First-principles data

According to r²SCAN, Ru at the Σ5 (001) twist grain boundary in fcc Cu (Cu substitutional site, 2.8 Å off the boundary plane, 1 solute/0.64 nm²) (remark: this method missed its lab check) has a segregation energy from a substitutional site in bulk Cu (negative if bound) of -0.04 eV.